Simulation summary

Formula	Space group	Case	Method	Calculated widest gap in the density of states around EF [eV]	Calculated HOMO-LUMO energy gap ΔEHL [eV]
monoclinic Ag2 Mg1 S1 Se3 Si1	Cm, monoclinic	point defect Au(Ag), sublattice concentration 1/8	DD-RSH-CAM	2.394	2.394